According to PBEsol, the hafnium tungsten molybdenum carbide Hf$_{2}$W$_{10}$Mo$_{9}$C$_{21}$ in No. 157 (two solute atoms near each other) has a density of states within about 0.4 eV of the Fermi energy of 0.308 states/eV per atom. According to PBEsol, Sc5Co2Ag in Fmmm has a density of states within about 0.4 eV of the Fermi energy of 1.011 states/eV per atom. At the PBEsol level, Al$_{2}$W$_{5}$ intermetallic in No. 166 shows a density of states within about 0.4 eV of the Fermi energy of 0.725 states/eV per atom. According to PBEsol, the Ti$_{Ta}$ defect in strontium tantalum niobium oxide SrTa$_{2}$Nb$_{2}$O$_{6}$ in No. 123 (substituted fraction x = 1/6) (remark: doubtful: it relaxed to a cell whose proportions differ from the given one's by over 8%) has a density of states within about 0.4 eV of the Fermi energy of 0.255 states/eV per atom.